Calculated properties

We ran GW (G₀W₀@r²SCAN) on CaTiO3 (calcium titanate) in R3c (start: r²SCAN) and found that its calculated band gap is 4.7 eV. In the lab, CaTiO3 (orthorhombic, Pnma) shows a band gap of 3.6 eV. When chalcopyrite manganese germanium diphosphide is calculated with r²SCAN, the calculated band gap is 1.1 eV. We ran HSE on BiBr6Cs2In in I4/m and found that its calculated band gap is 1.1 eV. We ran DD-r²SCANH with spin-orbit coupling on Be2In2Te5 in C2 and found that its calculated band gap is 1.9 eV. We ran HSE on BaBrKTe in R3m and found that its calculated band gap is 2.4 eV. When TlSbS4 in P4/nbm is calculated with rev-vdW-DF2, the calculated band gap is 0.0 eV. When F5KOW in Cm is calculated with HSE, the calculated band gap is 5.9 eV. When Li2SrV2O7 in I4/mmm is calculated with r²SCAN, the calculated band gap is 0.4 eV. When C15 CaPd2 in Fd-3m is calculated with r²SCAN, the calculated band gap is 0.0 eV. When LuCuS2 in Pnma is calculated with HSE, the calculated band gap is 2.7 eV. We ran HSE on Rb4K6Tl5Cl15 in P4/mmm and found that its calculated band gap is 4.7 eV. We ran HSE on KNO2 (potassium nitrite) in P2_1/c and found that its calculated band gap is 4.5 eV. We ran HSE on I3P12Y in P-1 and found that its calculated band gap is 0.5 eV. When Hg2SiTe4 in I-4 is calculated with HSE, the calculated band gap is 1.3 eV. When K3V5O14 in P31m is calculated with HSE, the calculated band gap is 3.5 eV. We ran DD-r²SCANH with spin-orbit coupling on AlBr2Cl2Ga in Fmm2 and found that its calculated band gap is 5.8 eV. We ran r²SCAN on KSn2S4 in C2/m and found that its calculated band gap is 0.0 eV. When H4Li2Pt in I4/mmm is calculated with G0W0 with spin-orbit coupling, the calculated band gap is 2.1 eV. We ran vdW-DF-cx on CaCl6Pb2 in P-62m and found that its calculated band gap is 2.9 eV. We ran r²SCAN+rVV10 on Br2ClKMg in Cmcm and found that its calculated band gap is 5.0 eV. We ran HSE on AlNaTe2 in I4/mcm and found that its calculated band gap is 2.0 eV. We ran r²SCAN+rVV10 on YScCl3 in C2/m and found that its calculated band gap is 0.9 eV. When Li2ZnAl2O5 in P21 is calculated with r²SCAN, the calculated band gap is 4.3 eV. When AsBeNa in P4/nmm is calculated with HSE, the calculated band gap is 2.0 eV.